compound & space group & case & method & remark & surface energy per unit area [J m⁻²] \\
\hline
Cu4 Pt1 & I4/mmm, No. 139 & (110)-oriented surface, 5.8 Å film & DFT-r2SCAN & - & 1.8 \\
Mo2 Ta5 & R-3m, No. 166 & (0001)-oriented surface, 13.0 Å film & HISS & doubtful: it includes the strain energy of another functional's geometry & 3.9 \\
Bi1 Ga1 Ge2 & I-42d, No. 122 & (110)-oriented surface, 8.5 Å film & TM & doubtful: it includes the strain energy of another functional's geometry & 0.7 \\
As1 K1 O6 Se1 & P312, No. 149 & (11-20)-oriented surface, 7.3 Å film & DFT-HSE06 & - & 0.5 \\